Calculated properties

Crystal & Space group & Functional & Result \\
\hline
CdGa4Bi4S & R3m & r²SCAN+rVV10 & reflectance (450 nm) 39 %; reflectance (550 nm) 37 %; reflectance (633 nm) 44 %; reflectance (650 nm) 45 % \\
tetragonal Cu$_5$Ga$_2$Al & I4/mmm & DFT-r2SCAN & electrons per atom (filled shells, Al 3p) 2.8; band centre from the Fermi level (filled shells, Al 3p) -4.08 eV \\